Computed values

PBEsol predicts that β-W-type InNb3 has a density of states within about 0.4 eV of the Fermi energy of 1.325 states/eV per atom.
HSE06 gives CrHf2B6 [P6/mmm] a calculated VBM–CBM gap of 0.00 eV.